First-principles data

Formula & Symmetry & System & Theory & Density of states within about 0.4 eV of the Fermi level [states/eV per atom] \\
\hline
ordered ZrSb₀.₅As₀.₂₅P₀.₂₅ & P3̄m1, #164 & neutral Zr-site vacancy (VZr) (3-fold site), periodic cell with 32 atoms & HSE06 hybrid DFT & 0.365 \\
TiAlV₂C₄ & P1̄, #2 & - & r2SCAN meta-GGA & 0.316 \\
Y₁₀Ga₃As₃ & P6̄2m, #189 & neutral As-site vacancy (VAs), periodic cell with 32 atoms & DFT (PBEsol) & 0.851 \\
Rh4Zn3Sb & I4/mmm & - & r²SCAN+rVV10 & 0.246 \\
Ga₃Al₄N₃As₄ & Imm2, #44 & Si on the As site (SiAs) (site 2 of 4), dopant: Si, 12.5% & r2SCAN meta-GGA & 0.112 \\
CaPd₆As₄ & P6̄m2, #187 & neutral As-site vacancy (VAs) (6-fold site), periodic cell with 33 atoms & TM & 0.546 \\
La₃Ag₅Zn₆ & C2/m, #12 & - & r2SCAN meta-GGA & 0.550 \\
Y₂CoIn₈ & Cmmm, #65 & Hf on the Y site (HfY), 1 out of 6 & r²SCAN+rVV10+SOC & 0.379 \\